Simulation summary

According to r²SCAN and r²SCAN+rVV10, Ba5Se4S (Immm) has an ε(0) of 12.2.
At the r²SCAN+U and HSE06 level, tavorite-type LiNi(SO$_4$)F shows a position of the strongest infrared absorption band of 1144 cm-1, an I$_{IR}$ of the strongest band of 964 km/mol, a total infrared absorption intensity of 4279 km/mol and an ω$_{LO}$,max of 1245 cm-1.
At the r2SCAN level, BaPtO3 (P63mc) (at 600 K) shows a 50% quantile of the κ$_L$-weighted phonon frequency distribution of 158 cm-1 and a 90% quantile of the κ$_L$-weighted phonon frequency distribution of 306 cm-1.
At the r2SCAN level, Ca2MgSbN (P4/mmm) (remark: has imaginary modes; without LO-TO splitting) shows a highest optical phonon frequency at Γ of 443 cm-1.